Vacancy-assisted Ge migration in vanadium nitride in P-6m2 (on the V sublattice, in a pair with one V vacancy) was studied in optB86b-vdW on r2SCAN geometries (remark: not checked against measurements; a structure wasn't relaxed in its final electronic state), where its impurity–vacancy binding energy (positive if attractive) equals 0.44 eV.

an adsorbed H atom on the Al-terminated Al<sub>3</sub>Ta(110) surface precovered with 2.9 I atoms/nm² (1.4 nm² of surface per periodic cell) was studied in rev-vdW-DF2 (remark: this method missed its lab check on clean surfaces), where its formation energy w.r.t. H<sub>2</sub> gas equals -0.30 eV and its shift in adsorption energy vs. the clean surface (positive if weaker) equals -0.36 eV.

Within r²SCAN, the recoil ejection of Al from the surface of bare AlN(10-10) slab (recoil of an Al lying 0.21 Å below the topmost atom (3 Al-N bonds to the surface) at 25° to the outward normal, random open azimuth, 0.93 nm² supercell at 0 K) is found to have a mean Al–N anchoring bond length, pre-kick of 1.81 Å, a Bader partial charge on the recoil aluminum atom before it is kicked of 2.32 e and an avg. Bader charge (bonded N neighbors, pre-kick) of -2.37 e.

Within PBEsol on HSE06 geometries, interstitial O (charge -2; 0.8 Å into the amorphous SiO2 from the interface; nearest its centre are O at 0.0 Å, Si at 1.6 Å and Si at 1.7 Å) in a stack of SiO2 on Si3N4 (remark: atoms' shifts narrowly missed their lab check; one small model of the interface; atoms move off their sites) is found to have a change in O 1s binding energy on introducing the defect (initial-state model, single atom, lower in value of 2 kinds of site 2.7 Å from the defect centre) of -1.86 eV, an initial-state ΔBE(O 1s) due to the defect (single atom, higher ΔBE of 2 site types 2.7 Å from defect center) of -1.16 eV, an initial-state contribution to the defect-induced O 1s binding-energy shift of an atom 3.1 Å from the defect's center of -0.81 eV, an initial-state contribution to the defect-induced Si 2p binding-energy shift of an atom 3.1 Å from the defect's center of -1.52 eV, an initial-state contribution to the defect-induced N 1s binding-energy shift of an atom 3.2 Å from the defect's center of -2.89 eV and an initial-state contribution to the defect-induced Si 2p binding-energy shift of an atom 3.2 Å from the defect's center of -1.06 eV.